When carbon substituting for oxygen together with added hydrogen near the amorphous HfO₂/amorphous In₂O₃ interface (distance from interface 1 into the amorphous In₂O₃: 6.4 Å) is calculated with HISS (remark: one site in one model; includes a wider rearrangement of the stack; an unsure charge correction; not checked against measurements), the binding energy (positive if bound) relative to a free H atom (charge +5 before and after) is 4.49 eV and the binding energy (positive if bound) relative to a free H atom (charge +4 before and after) is -1.50 eV. We ran r2SCAN on a regular Si-Si bond with added H near the interface of SiO2 on Si0.75Ge0.25(001) strained to Si (1.6 Å into the Si0.75Ge0.25 from interface 1) (remark: one site in one model; its depth differs with its charge; not checked against measurements) and found that its binding energy (positive if bound) relative to a free H atom (charge 0 before and after) is 1.06 eV and its binding energy (positive if bound) relative to a free H atom (Fermi level at the CBM of Si0.75Ge0.25) is 1.33 eV. When C on Si's site with added H near the interface of nitrided SiO2 on 4H-SiC(11-20) (d = 2.3 Å into 4H-SiC from interface 1) is calculated with HSE06 (remark: one site in one model; not checked against measurements), the binding energy (positive if bound) relative to a free H atom (charge -1 before and after) is 3.29 eV and the binding energy (positive if bound) relative to a free H atom (Fermi level at the CBM of 4H-SiC) is 2.98 eV. When an N dangling bond back-bonded to two Si with H added, near the interface of Si₃N₄ with the polar faces of GaN (interface 1 between GaN (Ga face, (0001)) and amorphous Si₃N₄, 2.7 Å into the Si₃N₄) is calculated with HSE06 (remark: one site in one model; the carrier is trapped on other atoms nearby; a lower structure may be missing; a form with H as a separate proton is probably lower; not checked against measurements), the binding energy (positive if bound) relative to a free H atom (charge 0 before and after) is 4.91 eV. We ran HSE06 on carbon substituting for oxygen together with added hydrogen near the amorphous HfO₂/amorphous InGa₃Zn₂O₈ interface (distance from interface 2 into the amorphous InGa₃Zn₂O₈: 6.8 Å) (remark: one site in one model; the defect moves or rebonds away from this site; an unsure charge correction; the passivant doesn't stay bonded at the defect; includes a wider rearrangement of the stack; not checked against measurements) and found that its binding energy (positive if bound) relative to a free H atom (Fermi level at the VBM of amorphous InGa3Zn2O8) is 5.12 eV and its binding energy (positive if bound) relative to a free H atom (Fermi level at mid-gap of amorphous InGa3Zn2O8) is 3.68 eV. We ran HSE06 on N on Si's site with added H near the interface of nitrided SiO2 on Si(001) (4.2 Å deep in Si, measured from interface 1) (remark: one site in one model; not checked against measurements) and found that its binding energy (positive if bound) relative to a free H atom (charge 0 before and after) is 3.19 eV, its binding energy (positive if bound) relative to a free H atom (Fermi level at the VBM of Si) is 3.13 eV, its binding energy (positive if bound) relative to a free H atom (Fermi level at mid-gap of Si) is 3.19 eV and its binding energy (positive if bound) relative to a free H atom (Fermi level at the CBM of Si) is 2.99 eV. We ran r2SCAN on a near-interface Si vacancy with added H at Si₃N₄ on Si(001) (1.2 Å deep in Si, measured from interface 1) (remark: one site in one model; the defect moves or rebonds away from this site; includes a wider rearrangement of the stack; the passivant doesn't stay bonded at the defect; its rebonding leaves an atom further out short of a bond; its depth differs with its charge; not checked against measurements) and found that its binding energy (positive if bound) relative to a free H atom (charge +1 before and after) is 4.21 eV. We ran HISS on carbon substituting for oxygen together with added hydrogen near the amorphous Al₂O₃/amorphous InGaZn₄O₇ interface (distance from interface 1 into the amorphous InGaZn₄O₇: 1.9 Å) (remark: one site in one model; includes a wider rearrangement of the stack; the passivant doesn't stay bonded at the defect; its depth differs with its charge; not checked against measurements) and found that its binding energy (positive if bound) relative to a free H atom (charge +2 before and after) is 2.25 eV. When an O vacancy with added H near the interface of SiO2 on the polar faces of GaN (5.8 Å into the amorphous SiO2 from interface 1, the Ga face, (0001), of GaN against SiO2) is calculated with r2SCAN (remark: one site in one model; the passivant doesn't stay bonded at the defect; the defect moves or rebonds away from this site; not checked against measurements), the binding energy (positive if bound) relative to a free H atom (Fermi level at the VBM of GaN) is 4.38 eV and the binding energy (positive if bound) relative to a free H atom (Fermi level at mid-gap of GaN) is 3.20 eV.